Formula; Space group; Case; Theory; Remark; Total magnetic moment per atom [μB per atom]; observed
terbium cobaltite; Pnma; -; r2SCAN; -; 1.27; -
MnNi2; I41/amd; -; r2SCAN; -; 1.63; -
FeRhS4; P21/c; (010) surface, film 11.0 angstroms in thickness; r2SCAN; -; 0.16; -
orthorhombic LuFeO3; Pnma; (100) surface, 5.5 Å film; PBEsol; -; 0.62; -
RbMgCrBr6; P312; (11-20) surface, film 13.3 angstroms in thickness; r²SCAN+rVV10; -; 0.33; -
U2Ir2Sn; P4/mbm; -; BEEF-vdW; -; 0.55; -
RbMnVBr6; P312; -; r2SCAN; -; 0.78; -
TaCoNi; I4mm; (100) surface, film 6.2 angstroms in thickness; r2SCAN; -; 0.24; -
Cs2KMoCl6; Fm-3m; -; r2SCAN; -; 0.30; -
Nb4VSn2; R-3m; (10-11) surface, 8.0 Å film; r2SCAN; -; 0.08; -
HfMn6Sn6; P6/mmm; (10-11) surface, 8.2 Å film; PBEsol; -; 1.10; -
V5MnRu6; Cmmm; (010) surface, film 18.9 angstroms in thickness; WC; not the ground state; 0.36; -
TiMnRh2; P4/mmm; (110) surface, film 6.5 angstroms in thickness; PBEsol; -; 1.03; -
V3Fe2; P4/mmm; (110) surface, film 6.1 angstroms in thickness; r2SCAN; doubtful; 0.22; -
UPdIn; P-62m; -; HSE06; -; 0.78; saturation moment per atom = 0.1 μB (ZrNiAl type, single crystal, square-up +-++- structure below 8.5 K, neutron diffraction)
Fe2Pt; -; film with its surfaces parallel to the (001) planes, thickness of about 11 Å, with substitution of the outermost Fe by Co; PBEsol; -; 1.82; -
Rb2MnCu2Te4; C2/m; (110) surface, film 7.6 angstroms in thickness; r2SCAN; -; 0.33; -
MgFe6Ge4; R-3m; (10-11) surface, film 12.6 angstroms in thickness; PBEsol; -; 0.87; -
BaFe2Si2; I4/mmm; (101) surface, film 3.8 angstroms in thickness; PBEsol; -; 0.59; -
La2GdAl3F18; Immm; -; PBEsol; -; 0.29; -
Ti2VO6; Pnnm; (001) surface, 12.4 Å film; HSE06; -; 0.11; -
Co2AgCu; I4/mmm; (100) surface, 7.1 Å film; vdW-DF; -; 0.89; -
RuRh2Co; P4/mmm; (110) surface, film 3.7 angstroms in thickness; PBEsol; -; 0.68; -
Ir4Co; I4/m; (110) surface, film 12.6 angstroms in thickness; LDA; -; 0.21; -
AgCo2NiF8; -; film with its surfaces parallel to the (010) planes, film thickness ~10 Å, plane indexed on the ordered lattice, H replacing the outermost F atoms; HISS; -; 0.60; -
U2Co2Sn; P4/mbm; (100) surface, film 10.8 angstroms in thickness; PBEsol; -; 0.25; -
HfTiVSe6; Cm; sheet, 1 layer; r2SCAN; -; 0.15; -
B2 neptunium monotelluride; -; -; HSEsol; -; 2.44; -
Y2CoAg; P4/mmm; (110) surface, 7.1 Å film; PBEsol; -; 0.00; -
MoGe2O6; C2/c; -; HSE06; -; 0.22; -
CrAl2; I41/amd; (001) surface, film 17.3 angstroms in thickness; HSE06; -; 1.14; -
TaCo4Ga3; I4/mmm; -; PBEsol+SOC; -; 0.28; -